First-principles data

monoclinic RhMnCs2S4 (C2/c) / r²SCAN+rVV10 / 5p-projected electron count per Cs site in the occupied bands 6.0 / VBM-referenced center of mass of the occupied Cs 5p partial DOS -8.59 eV / 3d-projected electron count per Mn site in the occupied bands 5.5 / VBM-referenced center of mass of the occupied Mn 3d partial DOS -2.83 eV / 4d-projected electron count per Rh site in the occupied bands 7.8 / VBM-referenced center of mass of the occupied Rh 4d partial DOS -3.39 eV
RbInPaCl6 (P-31c) / r²SCAN+rVV10 / 5f-projected electron count per Pa site in the occupied bands 1.8 / VBM-referenced center of mass of the occupied Pa 5f partial DOS -1.58 eV / 3p-projected electron count per Cl site in the occupied bands 5.4 / VBM-referenced center of mass of the occupied Cl 3p partial DOS -4.10 eV
tetragonal InZn3Sr2Ge4 (P-4m2) / DFT-r2SCAN / 4s-projected electron count per Ge site in the occupied bands 1.6 / mean energy of the filled germanium 4s states measured from the Fermi level -8.60 eV / 4p-projected electron count per Ge site in the occupied bands 3.6 / mean energy of the filled germanium 4p states measured from the Fermi level -2.97 eV
rhombohedral YLa3Cs4O8 (R-3m) / DFT-r2SCAN / 5p-projected electron count per Cs site in the occupied bands 5.9 / VBM-referenced center of mass of the occupied Cs 5p partial DOS -8.02 eV / 5d-projected electron count per La site in the occupied bands 1.2 / VBM-referenced center of mass of the occupied La 5d partial DOS -1.48 eV / 4f-projected electron count per La site in the occupied bands 0.2 / VBM-referenced center of mass of the occupied La 4f partial DOS -0.62 eV
rhombohedral Np3YRb4S8 (R-3m) / r²SCAN+rVV10 / 4p-projected electron count per Rb site in the occupied bands 6.0 / VBM-referenced center of mass of the occupied Rb 4p partial DOS -11.97 eV / 4d-projected electron count per Y site in the occupied bands 1.7 / 6d-projected electron count per Np site in the occupied bands 1.9 / 5f-projected electron count per Np site in the occupied bands 4.2 / VBM-referenced center of mass of the occupied Np 5f partial DOS -0.68 eV
orthorhombic AlSrP (Pnma) / DFT-r2SCAN / 3p-projected electron count per Al site in the occupied bands 2.2 / 3p-projected electron count per P site in the occupied bands 4.4 / mean energy of the filled phosphorus 3p states measured from the Fermi level -3.15 eV
triclinic Ag4Cl5 (P-1) / r²SCAN+rVV10 / 4d-projected electron count per Ag site in the occupied bands 9.8 / mean energy of the filled silver 4d states measured from the Fermi level -2.63 eV / 3p-projected electron count per Cl site in the occupied bands 5.5 / mean energy of the filled chlorine 3p states measured from the Fermi level -3.15 eV
rhombohedral ordered Ga0.5Al0.5Sb (R3m) / r²SCAN+rVV10 / 4s-projected electron count per Ga site in the occupied bands 1.1 / VBM-referenced center of mass of the occupied Ga 4s partial DOS -6.85 eV / 4p-projected electron count per Ga site in the occupied bands 2.0 / 3p-projected electron count per Al site in the occupied bands 1.9 / 5s-projected electron count per Sb site in the occupied bands 1.4 / VBM-referenced center of mass of the occupied Sb 5s partial DOS -9.57 eV
orthorhombic Pb3Se2S (Immm) / r²SCAN+rVV10 / 6s-projected electron count per Pb site in the occupied bands 1.9 / VBM-referenced center of mass of the occupied Pb 6s partial DOS -7.56 eV / 6p-projected electron count per Pb site in the occupied bands 1.6 / 4p-projected electron count per Se site in the occupied bands 4.6 / VBM-referenced center of mass of the occupied Se 4p partial DOS -2.53 eV / 3p-projected electron count per S site in the occupied bands 4.7
orthorhombic AuLa3N (Pnma) / r²SCAN+rVV10 / 2p-projected electron count per N site in the occupied bands 3.9 / mean energy of the filled nitrogen 2p states measured from the Fermi level -2.96 eV
monoclinic Pm2PrCs3S6 (C2/m) / r²SCAN+rVV10 / 5p-projected electron count per Cs site in the occupied bands 6.0 / VBM-referenced center of mass of the occupied Cs 5p partial DOS -7.78 eV / 5d-projected electron count per Pr site in the occupied bands 1.8 / 5d-projected electron count per Pm site in the occupied bands 1.8 / 3p-projected electron count per S site in the occupied bands 4.9 / VBM-referenced center of mass of the occupied S 3p partial DOS -1.19 eV
orthorhombic GaZnON (Pmc21) / DFT-r2SCAN / 2p-projected electron count per O site in the occupied bands 5.1 / VBM-referenced center of mass of the occupied O 2p partial DOS -3.83 eV / 2p-projected electron count per N site in the occupied bands 4.5 / VBM-referenced center of mass of the occupied N 2p partial DOS -2.29 eV